First-principles data

We ran r²SCAN with semicore states on an O atom (bonded to 1 In, 1 Ga and 1 Zn at 1.85 to 2.06 Å) in low-density amorphous InGaZnO4 (4.75 g/cm³) (non-defective cell, melt-quench realization 2) (remark: such values missed their lab check; a learned potential made the glass) and found that its quadrupole coupling C_Q of ¹⁷O is 4.37 MHz.